AFQMC on cohesion (with the RPA's size correction) run on CsAlO2 (space group Fd-3m) finished: auxiliary-field QMC cohesive energy E_coh = 5.30 eV/atom, ratio of the correlation contribution to the total cohesive energy = 33 %
AFQMC on cohesion (with the RPA's size correction) run on gamma-Sn3N4 finished: auxiliary-field QMC cohesive energy E_coh = 4.18 eV/atom, ratio of the correlation contribution to the total cohesive energy = 61 %
AFQMC on cohesion (with the RPA's size correction) run on InBr (space group Cmcm) finished: auxiliary-field QMC cohesive energy E_coh = 2.83 eV/atom, ratio of the correlation contribution to the total cohesive energy = 45 %
AFQMC on cohesion (with the RPA's size correction) run on CaAl2O4 (space group P21/m) finished: auxiliary-field QMC cohesive energy E_coh = 6.21 eV/atom, ratio of the correlation contribution to the total cohesive energy = 30 %
AFQMC on cohesion (with the RPA's size correction) run on calcite-type MgCO3 finished: auxiliary-field QMC cohesive energy E_coh = 5.71 eV/atom, ratio of the correlation contribution to the total cohesive energy = 33 %; vs lab value: cohesive energy = 2707.7 kJ/mol (298 K)
AFQMC on cohesion (with the RPA's size correction) run on anti-Ruddlesden–Popper Ba4As2O (space group I4/mmm) finished: auxiliary-field QMC cohesive energy E_coh = 4.01 eV/atom, ratio of the correlation contribution to the total cohesive energy = 41 %
AFQMC on cohesion (with the RPA's size correction) run on vacancy-ordered double perovskite Cs2TeBr6 (space group Fm-3m) finished: auxiliary-field QMC cohesive energy E_coh = 2.62 eV/atom, ratio of the correlation contribution to the total cohesive energy = 50 %
AFQMC on cohesion (with the RPA's size correction) run on KTlO2 (space group R-3m) finished: auxiliary-field QMC cohesive energy E_coh = 3.39 eV/atom, ratio of the correlation contribution to the total cohesive energy = 60 %
AFQMC on cohesion (with the RPA's size correction) run on Ca4SbPO (space group I4mm) finished: auxiliary-field QMC cohesive energy E_coh = 4.14 eV/atom, ratio of the correlation contribution to the total cohesive energy = 36 %
AFQMC on cohesion (with the RPA's size correction) run on LiBeP (space group P4/nmm) finished: auxiliary-field QMC cohesive energy E_coh = 3.58 eV/atom, ratio of the correlation contribution to the total cohesive energy = 37 %
AFQMC on cohesion (with the RPA's size correction) run on SbAs3 (space group R3) finished: auxiliary-field QMC cohesive energy E_coh = 2.79 eV/atom, ratio of the correlation contribution to the total cohesive energy = 85 %
AFQMC on cohesion (with the RPA's size correction) run on calcite-type AlBO3 finished: auxiliary-field QMC cohesive energy E_coh = 6.60 eV/atom, ratio of the correlation contribution to the total cohesive energy = 28 %
AFQMC on cohesion (with the RPA's size correction) run on Ca(OH)Cl (space group P63mc) finished: auxiliary-field QMC cohesive energy E_coh = 4.41 eV/atom, ratio of the correlation contribution to the total cohesive energy = 27 %
AFQMC on cohesion (with the RPA's size correction) run on CaBe2(BO3)2 (space group P-1) finished: auxiliary-field QMC cohesive energy E_coh = 6.36 eV/atom, ratio of the correlation contribution to the total cohesive energy = 25 %
AFQMC on cohesion (with the RPA's size correction) run on BaBeO2 (space group I4/mcm) finished: auxiliary-field QMC cohesive energy E_coh = 5.46 eV/atom, ratio of the correlation contribution to the total cohesive energy = 32 %
AFQMC on cohesion (with the RPA's size correction) run on PbZnF6 (space group R-3) finished: auxiliary-field QMC cohesive energy E_coh = 3.51 eV/atom, ratio of the correlation contribution to the total cohesive energy = 37 %